Simulation summary

rev-vdW-DF2 gives C4Si3Zr in R3m (remark: doubtful: it includes the strain energy of another functional's geometry) a ΔEf of -0.11 eV/atom.
PET-OMAD-S (machine-learned potential) predicts that CGa2Mo2 in P63/mmc has an elastic tensor component C44 of 23.66 GPa, an isotropic Poisson ratio (VRH) of 0.364, a longitudinal sound speed in the polycrystalline material of 4.854 km/s, a transverse elastic wave velocity in the polycrystal of 2.243 km/s and a ΘD (elastic) of 310.9 K.
optPBE-vdW gives CaSSeY in R3m an electronic density of states near the Fermi level (within about 0.2 eV) of 0.373 states/eV per atom and an average Fermi velocity of 5.874 10⁵ m/s.
DFT-HSE06 gives BeCdPbS4Zn in I-4 a ΔEf of -0.76 eV/atom.
DFT-r2SCAN predicts that Al2GaP3 in P3m1 (at 1 GPa) has a relative change in volume ΔV/V0 of -1.081 %.
In the lab, In2Te4Zn (phase not stated) shows a band gap of 1.41 eV (85 K, indirect, unpolarized reflection). DD-r2SCANH predicts that In2Te4Zn in P-42m has a calculated electronic band gap of 1.65 eV.
DFT-r2SCAN gives Fr2H6Pd in Fm-3m (at 2 GPa) a lowest zone-centre optic mode frequency (negative when imaginary) of 52.69 1/cm, an average electronic part of the relative permittivity of 2.975, a directionally averaged long-wavelength refractive index of 1.725 and a birefringence (ne − no) of 0.000.
DFT-r2SCAN predicts that Al2As2GaSb in Imm2 has a calculated electronic band gap of 1.35 eV.